Computed values

Compound & Space group & Case & Functional & Result \\
\hline
Cr$_3$TiO$_6$ & P1 & - & r2SCAN+U & rigidity modulus 101 GPa; modulus of elasticity 263 GPa \\
orthorhombic rhodium germanide & - & - & r²SCAN & blueshift of the highest-frequency Raman-active mode under 1% linear compression 12.7 cm^-1 \\
Na$_{12}$Si$_3$N$_8$ & C2 & - & HSE06 & calculated electronic band gap 1.54 eV \\
Ga$_2$Sn$_2$Ge & I$\bar{4}$ & - & r2SCAN+rVV10 & transport spin polarisation P$_t$ (negative for minority spin) 0.00 %; root-mean-square Fermi speed ⟨v_F²⟩^(1/2) 5.39 10⁵ m/s; smallest principal value of the plasma frequency tensor 3.11 eV; resistivity scaling figure of merit ρ$_0$ × λ 22.2 10⁻¹⁶ Ω m²; product of bulk resistivity and mean free path along the most favourable axis 19.8 10⁻¹⁶ Ω m²; ρλ along the worst axis 29.4 10⁻¹⁶ Ω m² \\
Si5P6H2 & I-43m & - & r²SCAN & calculated density 2.12 g/cm3; atomisation energy per atom 3.86 eV per atom \\
Fe$_5$NbO$_{10}$ & P$\bar{1}$ & - & r2SCAN+U & heat of formation -1.95 eV per atom \\
Fe$_2$CoAs$_2$P$_4$ & P$\bar{1}$ & - & r²SCAN & energy above the lowest-energy combination of other phases 49 meV per atom \\
T′-phase lanthanum cuprate & - & start: r²SCAN+U & G0W0@r2SCAN+U & QP energy gap E$_g$ (G0W0, r2SCAN+U starting point) 2.50 eV; minimum direct quasiparticle gap within a single spin channel (G_0W_0, r²SCAN+U starting point) 2.88 eV; CBM exchange splitting (G0W0, r²SCAN+U starting point) 0.00 eV; valence band edge spin splitting (G0W0 on r2SCAN+U) 0.00 eV \\
Mg10N & R-3m & - & r²SCAN & rigidity modulus 28 GPa; modulus of elasticity 69 GPa \\
chromium disilicide & I4/mmm & - & Boltzmann transport with scattering in proportion to the density of states (r2SCAN's bands fitted to HSE06's, with spin-orbit coupling) & thermopower of the undoped material at 600 K with DOS-proportional scattering -71 μV K⁻¹; n-type Seebeck coefficient S (n = 10²⁰ cm⁻³, T = 600 K, scattering rate ∝ DOS) -35 μV K⁻¹; p-type Seebeck coefficient S (10²⁰ cm⁻³, 600 K, DOS-proportional scattering) -59 μV K⁻¹ \\
Zn2Sn2SbAs3 & C2 & - & r2SCAN+rVV10 & heat of formation -0.19 eV per atom \\
Tl3AsTe3 & P213 & - & r2SCAN+rVV10 & total magnetic moment per atom 0.00 Bohr magnetons per atom \\